DFT results

At the ωB97M-V//r2SCAN+rVV10 level, SiH3Cl adsorbed on methylated amorphous SiO2 (a model of SiOCH), with 2.8 Si-CH3 and 1.4 OH per nm² (1.45 nm² cell) (remark: not checked against measurements; one patch of a glass that a learned potential made; the slab may have a lower form) shows a molecular ΔE_ads (negative for binding) of -0.47 eV.